Computed values

We ran ωB97X-D3(BJ) on gaseous RuFCl3⁺ (doublet, cation of: trichlorofluororuthenium) and found that its zero-point energy is 0.177 eV, its lowest harmonic wavenumber is 81 cm-1 and its highest harmonic wavenumber is 774 cm-1.
When gaseous Mo(CO)5(PF3) (name: pentacarbonyl(trifluorophosphine)molybdenum) is calculated with ωB97X-D3(BJ), the zero-point energy is 1.432 eV.
When gaseous TiF3Cl⁺ (doublet, cation of: chlorotrifluorotitanium) is calculated with ωB97X-D3(BJ), the zero-point energy is 0.222 eV, the lowest harmonic wavenumber is 61 cm-1 and the highest harmonic wavenumber is 894 cm-1.
We ran ωB97X-D3(BJ) on gaseous GaO(OH)⁺ (doublet, cation of: hydroxooxogallium) and found that its zero-point energy is 0.407 eV.
We ran ωB97X-D3(BJ) on gaseous InH3(SMe2)⁻ (doublet, in loosely held pieces, anion of: (dimethyl sulfide)trihydridoindium) and found that its zero-point energy is 2.379 eV.
When gaseous SrF (name: strontium monofluoride) is calculated with ωB97X-D3(BJ), the zero-point energy is 0.030 eV and the harmonic wavenumber is 491 cm-1.
We ran ωB97X-D3(BJ) on gaseous Mo(O2CH)3 (name: tris(formato)molybdenum) and found that its zero-point energy is 1.992 eV.
We ran ωB97X-D3(BJ) on gaseous Y(SH)3⁺ (doublet, cation of: tris(sulfanyl)yttrium) and found that its zero-point energy is 0.728 eV, its lowest harmonic wavenumber is 73 cm-1 and its highest harmonic wavenumber is 2731 cm-1.
When gaseous TaCl5⁻ (doublet, anion of: tantalum pentachloride) is calculated with ωB97X-D3(BJ), the zero-point energy is 0.152 eV, the lowest harmonic wavenumber is 15 cm-1 and the highest harmonic wavenumber is 375 cm-1.
When gaseous SnMe(OMe)3⁻ (doublet, anion of: trimethoxo(methyl)tin) is calculated with ωB97X-D3(BJ), the zero-point energy is 4.292 eV.
We ran ωB97X-D3(BJ) on gaseous Ni(OMe)⁻ (triplet, anion of: methoxonickel) (remark: a ground state's spin is unsure) and found that its zero-point energy is 1.070 eV and its highest harmonic wavenumber is 2919 cm-1.
When gaseous PClBr2⁻ (doublet, anion of: dibromochlorophosphine) is calculated with ωB97X-D3(BJ), the zero-point energy is 0.073 eV.
When gaseous TiCp(NMe2)⁻ (quartet, anion of: (cyclopentadienyl)(dimethylamido)titanium) is calculated with ωB97X-D3(BJ) (remark: a ground state's spin is unsure; more diffuse functions might bind the anion more), the zero-point energy is 4.414 eV.
When gaseous [LiF]2 (name: lithium fluoride dimer) is calculated with ωB97X-D3(BJ), the zero-point energy is 0.196 eV.
We ran ωB97X-D3(BJ) on gaseous CH3OO⁻ (singlet, anion of: methylperoxyl radical) and found that its zero-point energy is 1.136 eV, its lowest harmonic wavenumber is 274 cm-1 and its highest harmonic wavenumber is 2985 cm-1.
We ran ωB97X-D3(BJ) on gaseous Ir(O)H2⁺ (triplet, cation of: dihydridooxoiridium) and found that its zero-point energy is 0.499 eV.
We ran ωB97X-D3(BJ) on gaseous SeF3⁺ (singlet, cation of: selenium trifluoride) and found that its zero-point energy is 0.214 eV.
When gaseous Ru(C4H6)(CO)3 (name: (butadiene)tricarbonylruthenium) is calculated with ωB97X-D3(BJ), the zero-point energy is 3.143 eV.
We ran ωB97X-D3(BJ) on gaseous CoCl(NH2) (name: amidochlorocobalt) and found that its zero-point energy is 0.688 eV, its lowest harmonic wavenumber is 51 cm-1 and its highest harmonic wavenumber is 3661 cm-1.
When gaseous W(NtBu)2(NMe2)⁻ (singlet, anion of: bis(tert-butylimido)(dimethylamido)tungsten) is calculated with ωB97X-D3(BJ), the zero-point energy is 9.100 eV.
When gaseous MoCl5(AsH3)⁻ (triplet, anion of: (arsine)pentachloromolybdenum) is calculated with ωB97X-D3(BJ), the zero-point energy is 0.863 eV.
When gaseous TaCl4(NEt2) (name: tetrachloro(diethylamido)tantalum) is calculated with ωB97X-D3(BJ), the zero-point energy is 3.968 eV.
We ran ωB97X-D3(BJ) on gaseous Hf(MeCp)Me(OMe)⁺ (singlet, cation of: methoxo(methyl)(methylcyclopentadienyl)hafnium) and found that its zero-point energy is 5.165 eV.
When gaseous AlBr3(CO)⁻ (doublet, anion of: tribromo(carbonyl)aluminium) is calculated with ωB97X-D3(BJ), the zero-point energy is 0.274 eV, the lowest harmonic wavenumber is 53 cm-1 and the highest harmonic wavenumber is 1913 cm-1.